an O vacancy near the interface of amorphous HfO2 on amorphous Al2O3, 4.1 Å into the amorphous Al2O3 from interface 1, at a site bonded to 3 Al, Fermi level at the VBM of amorphous HfO2, against O2 molecules / HISS (remark: one site in one model; not checked against measurements) / formation energy of the 0 charge state 7.20 eV
V_Si near the interface of HfO$_2$ over SiO$_2$ on Si$_{0.75}$Ge$_{0.25}$(001) biaxially strained to Si, 7.3 Å into the Si0.75Ge0.25 from interface 4, the lower (001) face of Si0.75Ge0.25 against SiO2, at a site bonded to 1 Ge + 3 Si, Fermi level at the VBM of Si0.75Ge0.25, against Si / DFT-r2SCAN (remark: one site in one model; a nearby site is lower; a lower state of another sort isn't counted; includes a wider rearrangement of the stack; not converged with the cell's size; not checked against measurements) / formation energy of the -2 charge state 3.89 eV